Calculated properties

formula & symmetry & case & theory & result \\
\hline
(101) Ti$_2$Ag surface & I4/mmm & 8.4 Å film & LDA & work function 3.28 eV \\
MgPt$_6$Al & P4/mmm & v$_\text{Pt}^{0}$ (next to 4 Al and 8 Pt), 32-atom cell & r²SCAN & density of states within about 0.4 eV of the Fermi level 0.665 states/eV per atom \\
SiTe & P$\bar{3}$m1 & I$_\text{Te}$ (site 3 of 3), 1 in 24 & r2SCAN+rVV10 & lattice constant a 3.865 Å; lattice constant c 23.93 Å; mean distance from the doped site to its 3 nearest neighbours 2.973 Å; change in volume per atom 0.212 % \\
Zn$_2$GaMg & P$\bar{1}$ & - & HSE & volume 17.3 Å³ per atom \\